Simulation summary

formula & symmetry & case & theory & remark & result \\
\hline
Hg$_{3}$TeO$_{6}$ & Ia-3, No. 206 & sodium at the mercury position (NaHg) & the study of a defect (r2SCAN, against HSE06's band edges, with one trapped carrier's self-interaction removed) & - & defect formation energy (DFE) with E$_{F}$ at the center of the band gap, under defect-favoring growth conditions 1.21 eV \\
AsF5 & P63/mmc & - & optB86b-vdW & - & calculated electronic band gap 4.82 eV \\
SmThAl$_{6}$ & P-6m2, No. 187 & - & r²SCAN & - & D$_{calc}$ 5.42 g/cm3; decomposition energy ΔE$_{d}$ (compound minus competing phases) -5 meV atom⁻¹; total DOS at the Fermi energy 0.16 per eV per atom \\
crystal of GeO$_{2}$ with gallium doping of 10^18 per cm³, thermally annealed at 700 °C following 800 °C growth at anion share 0.9 under hydrogen at 10^−2 bar & - & - & VASP (PBEsol with hybrid band edges) & hydrogen from H2 or its compound with the anion, whichever gives it the lower chemical potential & acceptor binding energy 0.178 eV \\
−2% strained Si-terminated 3C-SiC(111) surface functionalized with ⅔ CN and ⅓ I & - & - & VASP (HSE06) & - & E$_{vac}$ − E$_{VBM}$ 9.08 eV; E$_{vac}$ − E$_{CBM}$ 6.97 eV \\
GaP with 10^19.5 zinc dopant atoms per cubic centimetre, synthesized at 620 °C with the anion share set to 0.55 & - & - & VASP (PBEsol with hybrid band edges) & - & log10 p (cm^-3) 18.54; acceptor binding energy 0.0451 eV; μ − μ$_{sat}$ 0.0773 eV \\
BaSi4O9 & P-6c2 & ion: Cu, by: interstitial, directions: 1 & PBEsol (on a learned potential's structures, which DFT didn't relax again where its forces were small, with any size correction from that potential's own relaxations) & - & diffusion barrier for interstitial Cu 1.33 eV \\
NaBa$_{2}$VO$_{5}$ & P2$_{1}$/m, No. 11 & - & r2SCANh & - & magnetic moment 0.00 μB per atom \\
TaOI$_{2}$ & C2/m, No. 12 & - & DD-RSH-CAM & - & bandgap calculated with the DD-RSH-CAM functional 2.04 eV \\
Th2Rh2Pb & Immm & - & r²SCAN & - & magnetic moment 0.00 μB per atom \\
BaHgO2 & R-3m & - & r²SCAN & - & D$_{calc}$ 6.44 g/cm3; decomposition energy ΔE$_{d}$ (compound minus competing phases) -173 meV atom⁻¹; E$_{coh}$ per atom 3.81 eV atom⁻¹ \\
HO–Si(NH)–O–Si–NH2 dimers at −1% strain & - & - & GGA-PBE & - & destabilization energy from strain and crowding 0.63 eV per dimer; ionization energy 3.79 eV \\